Simulation summary

crystal  space group  functional  calculated lowest direct bandgap [eV]
K2FeS2F  P-3m1  HSE06 hybrid DFT  2.02